Within ωB97X-D3(BJ), gas-phase ligand exchange between HfH(CH3O)3 and SiH4 to form HfH2(CH3O)2 and SiH3OCH3 is found to have a new Hf–H bond length in the first product of 1.87 Å, a Mayer bond order of the new Hf-H bond in the first product of 0.95, a first product's Hirshfeld charge on hafnium of 0.74 e, a length of the newly formed Si–O bond in the second product of 1.65 Å, a Mayer bond index for the Si-O bond formed in the second product of 1.13 and a Hirshfeld charge of the silicon atom in the second product of 0.38 e.

Within ωB97X-D3(BJ), gas-phase ligand exchange between HfH(CH3O)3 and AlH3 to form HfH2(CH3O)2 and AlH2(CH3O) is found to have a new Hf–H bond length in the first product of 1.87 Å, a Mayer bond order of the new Hf-H bond in the first product of 0.95, a first product's Hirshfeld charge on hafnium of 0.74 e, a length of the newly formed Al–O bond in the second product of 1.69 Å, a Mayer bond index for the Al-O bond formed in the second product of 1.17 and a Hirshfeld charge of the aluminum atom in the second product of 0.56 e.